Calculated properties

formula & space group & case & functional & remark & ³¹P isotropic hyperfine interaction a$_{iso}$ [MHz] & ³¹P anisotropic hyperfine coupling constant b (A∥ = a + 2b) [MHz] \\
\hline
zinc-blende indium phosphide & F-43m & Se–vacancy defect pair ($\mathrm{Se_{P}}$–$\mathrm{V_{In}}$), charge -1, spin 1/2, about Cs symmetry, nucleus: P with 4 In at 2.56 to 2.57 Å, 4.05 Å from the atom with the most spin & HSE06 & the isotropic part lacks core polarization & 31.1 & 14.3 \\
cubic gallium phosphide & - & Te–vacancy defect pair ($\mathrm{Te_{P}}$–$\mathrm{V_{Ga}}$), charge -1, spin 1/2, about Cs symmetry, nucleus: P with 4 Ga at 2.36 to 2.38 Å, 3.79 Å from the atom with the most spin, mean of 2 alike & PBEsol on HSE06 geometries & the isotropic part lacks core polarization; in a test radical the isotropic part was over 25% off the all-electron value & 35.4 & 18.2 \\